a-InGaZnO$_{4}$ (cooling rate 3 K/ps), Zn atom (with a share of the trapped electrons; neighbours O at 1.93, 2.05 and 2.20 Å; nearest metal Ga at 2.39 Å; 4.01 Å from the defect) at interstitial H (charge -1; as a hydroxyl; nearest metals Ga at 2.4 Å, Zn at 2.5 Å, Zn at 2.6 Å, In at 2.7 Å and In at 2.8 Å) | LAK on r2SCAN geometries (remark: such values missed their lab check; a learned potential made the glass; metals trap two of the electrons, and in HSE06 such forms are almost never as stable as charge +1; includes a lasting rearrangement of the glass) | quadrupole coupling C_Q of ⁶⁷Zn: -26.0 MHz | field-gradient asymmetry η: 0.76